DFT results

[PBE+U] HfSiO4 (space group F-43m): calculated bandgap energy = 4.71 eV; vs measured: HfSiO4 (amorphous): band gap 6.0 eV
[DFT-LDA] gold(I) bromide, atomically thin sheet: calculated bandgap energy = 1.69 eV
[GFN1-xTB (tight binding)] rhombohedral tungsten disulfide: calculated bandgap energy = 1.83 eV; vs measured: optical gap 2.07 eV (3R)
[r²SCAN] D019 Ti3Ga (space group #194), +1.5% uniaxial strain along [11-20], other dimensions held: calculated bandgap energy = 0.00 eV
[HSE06@PBE] zinc silicate (space group #55): calculated bandgap energy = 4.24 eV; vs measured: Zn2SiO4 (willemite, R-3): band gap 5.4 eV
[PBE0@PBE] chalcopyrite BeSnAs2: calculated bandgap energy = 1.81 eV
[PBE+D3(BJ)] SbVTe4 (space group P63/mmc): calculated bandgap energy = 0.00 eV
[HSE] tetragonal bismuth titanate, started as I4/mmm: calculated bandgap energy = 2.67 eV; vs measured: Bi4Ti3O12 (phase not stated): band gap 3.1 eV